Calculated properties

| crystal | space group | system | method | remark | result |
|---|---|---|---|---|---|
| clean (100)-oriented TiN surface | - | reaction Ru(tmm)(CO)3 → Ru(tmm)(CO)2* + CO* (Ru(tmm)(CO)3 = tricarbonyl(trimethylenemethane)ruthenium), 1.16 nm² surface unit cell, gas-phase pressure of 10 Pa | transition-state theory on r2SCAN+rVV10 | this method missed its lab check on sticking probabilities; the product can fall back, so it assumes a further step that takes 1 s | log10(net TOF / s⁻¹) at 150 °C, without competing reactions 1.5; log10(net TOF / s⁻¹) at 250 °C, without competing reactions 0.6; log10(net TOF / s⁻¹) at 350 °C, without competing reactions -1.6; log10(net TOF / s⁻¹) at 450 °C, without competing reactions -3.2 |
| the gas-phase dissociation GeCp(OH) → GeCp + OH | - | - | ωB97M-V//ωB97X-D3(BJ) | not checked against measurements | ΔE_diss(0 K) 4.34 eV |
| β-Ga2O3 | C2/m | barium incorporated on the gallium sublattice (BaGa), 4i site, CN = 4 (O), mean d = 1.85 Å | HSE | this charge state isn't settled | nearest-neighbour distance dNN of Ba (neighbour: O), charge +3 2.46 Å; Ba dopant offset from the lattice site at q = +3 1.19 Å |
| hafnium zirconium oxide HfZrO4 | Pc | hafnium vacancy (VHf), polar orthorhombic phase, Hf and Zr in alternate (001) planes, charge -1, spin 1/2, about C1 symmetry, nucleus: Zr with 7 O at 1.98 to 2.29 Å, 4.63 Å from the atom with the most spin | HSE | the state is in doubt; the isotropic part is numerically unsure by about 3 MHz; the isotropic part lacks core polarization | smallest-magnitude principal value of the ⁹¹Zr hyperfine tensor 0.47 MHz; ⁹¹Zr hyperfine interaction tensor eigenvalue of second-largest magnitude 0.52 MHz; zirconium-91 principal hyperfine coupling (largest in magnitude) -1.41 MHz |
| Fe cluster with 2 atoms on H-covered Si(111), at one H per top Si atom | - | best structure found, including reacted configurations | HSE06+D3(BJ)//r2SCAN+rVV10 | the same calculation in r2SCAN+rVV10 missed its lab check; it reacts with the surface, and a lower structure may well be missing | energy gain per atom on clustering of isolated adatoms (positive if clustering is favorable) 0.18 eV; per-atom atomisation energy of the adsorbed cluster into gas-phase atoms, leaving the clean slab 1.59 eV |
| As dangling bond with two Ga and one Al back bonds near the interface between Al2O3 and As-terminated GaAs(001) | - | 1.0 Å into the GaAs from interface 2, the lower As-terminated (001) face of GaAs against Al2O3, total charge 0, reaction: As• + H2 → As-H + H | r2SCAN + harmonic transition-state theory | one path at one site in one model; the released atom ends up bonded, not free; only H's modes are counted, with one too many at the saddle; no tunnelling; not checked against measurements | forward-rate isotope ratio, H over D, at T = 125 °C 2.0; forward-rate isotope ratio, H over D, at T = 400 °C 1.6 |
| single sulfur solute atom on a substitutional site 4.4 Å below the (110) surface of molybdenum | - | - | rev-vdW-DF2 | this method missed its lab check on pure metals | energy to replace one molybdenum atom with sulfur, using gaseous H2S minus H2 as the source and solid molybdenum as the sink 0.92 eV |
| HBr on the clean bixbyite Y2O3(111) surface | - | coverage 0.52 × 10¹⁴ cm⁻², molecular state | ωB97M-V//r2SCAN+rVV10 | not checked against measurements; at best metastable, as a reacted form is lower in r2SCAN+rVV10 | ΔE_ads (negative means binding) -0.52 eV |
| an adlayer of atomic N on Ir(111) | - | 1.03 nm² cell | optB88-vdW//rev-vdW-DF2 | - | E_f per adsorbate at 1.0 nm⁻² (average, referenced to N2(g)) -0.26 eV; E_f per adsorbate at 3.9 nm⁻² (average, referenced to N2(g)) -0.16 eV; E_f per adsorbate at 5.8 nm⁻² (average, referenced to N2(g)) 0.02 eV; E_f per adsorbate at 7.8 nm⁻² (average, referenced to N2(g)) 0.22 eV; E_f per adsorbate at 9.7 nm⁻² (average, referenced to N2(g)) 0.44 eV; E_f per adsorbate at 11.6 nm⁻² (average, referenced to N2(g)) 0.62 eV |
| glassy InGaZnO4 | - | Ga atom (bonded to 4 O; 2.67 Å from the defect) at an O vacancy holding one H (charge -1; as H on metal; the missing O was bonded to 1 In, 1 Ga and 1 Zn; nearest metals In at 1.9 Å, Ga at 2.1 Å, Zn at 2.1 Å, Ga at 2.8 Å and Ga at 3.2 Å) | HSE06 on r2SCAN geometries | such values missed their lab check; a learned potential made the glass; it may ionize in a larger cell; metals trap two of the electrons, and in HSE06 such forms are almost never as stable as charge +1 | ⁷¹Ga NMR quadrupolar coupling parameter C_Q -14.9 MHz |
| gaseous ZnMePh | - | name: methyl(phenyl)zinc | r2SCAN-D4//ωB97X-D3(BJ) | not checked against measurements | vertical IP 8.68 eV; adiabatic ionisation energy 8.30 eV |
| cation-deficient wurtzite GaN with 4.17% of cation sites vacant to compensate Zr on 12.5% of cation sites | - | fully relaxed, single Ga40Zr6N48 SQS, single domain | r²SCAN | not checked against measurements | elastic stiffness coefficient c11 (Voigt notation) 299 GPa; elastic stiffness coefficient c12 (Voigt notation) 128 GPa; elastic stiffness coefficient c13 (Voigt notation) 99 GPa; elastic stiffness coefficient c33 (Voigt notation) 283 GPa; elastic stiffness coefficient c44 (Voigt notation) 82 GPa |